thermal ALD of W on W(110) from WCl6, then Si2H6, doses: 10 Pa for 2 s then 100 Pa for 10 s, with 5 s purges by a mean-field microkinetic model on r2SCAN+rVV10//rev-vdW-DF2 (worse than guessing on published processes) (remark: this model missed its lab check; some by-products' volatility is assumed; no growth of W; that may be false, as this functional puts deposition too far uphill) -> net number of W atoms deposited per unit area per cycle at 100 °C 0.00 atoms/nm², net number of W atoms deposited per unit area per cycle at 200 °C 0.00 atoms/nm², net number of W atoms deposited per unit area per cycle at 300 °C 0.00 atoms/nm², net number of W atoms deposited per unit area per cycle at 400 °C 0.12 atoms/nm²